First-principles data

formula, space group, functional, maximum local spin moment [μ_B], highest atom-resolved orbital moment m_L in absolute value [μ_B]
F6MnTi, No. 148, PBEsol+SOC, 4.504, 0.001